First-principles data

We ran r²SCAN on Na₃Li₂InO₄ (space group C2) and found that its Li–neighbour distance averaged over the 4 closest atoms is 2.178 Å and its Na–neighbour distance averaged over the 4 closest atoms is 2.249 Å.